DFT results

According to DFT (LDA), an aluminum atom occupying a silicon lattice site in CoPdSi (P4/nmm, No. 129) (1 of 8 replaced) has a density of states within about 0.4 eV of the Fermi level of 0.932 states/eV per atom, a spin polarisation near the Fermi level of -27.82 %, a net spin moment of the cell of 2.939 μB and a largest spin moment on one atom of 0.523 μB. At the hybrid DFT (HSE06) level, a (010) film of CaNiAl (about 8 Å thick (on the ordered crystal's own axes)) shows a theoretical band gap of 0.00 eV. At the hybrid DFT (HSE06) level, a silver atom occupying a zinc lattice site in Mg5Zn (Pmmm, No. 47) (1 of 12 replaced) shows a density of states within about 0.4 eV of the Fermi level of 0.343 states/eV per atom. According to hybrid DFT (HSE06), the (100) LaCuO3 surface (P2_1/c, No. 14) (slab thickness = 12.8 Å) has a theoretical band gap of 2.82 eV. At the hybrid DFT (HSE06) level, Li substituting for Pt in Pt2Al3 (P-3m1) (1 in 12) (remark: doubtful: it includes the strain energy of another functional's geometry) shows a substitution energy of 2.62 eV. At the hybrid DFT (HSE06) level, the (101) LaTaO4 surface (I4_1/a, No. 88) (slab thickness = 9.7 Å) shows an electron affinity of 0.92 eV. At the HSE06+D3(BJ) level, neutral antimony on the selenium site (next to 1 Al and 2 Sb) in AlSbSe4 (C2/m, No. 12) (36-atom host supercell, chemical potentials taken from the elemental phases) (remark: doubtful: it includes the strain energy of another functional's geometry) shows a defect formation energy of -1.30 eV. At the hybrid DFT (HSE06) level, the (11-20) Ni3Au2CuSn6 surface (P-31m, No. 162) (slab thickness = 3.5 Å) (remark: doubtful) shows a density of states within about 0.2 eV of the Fermi level of 0.397 states/eV per atom.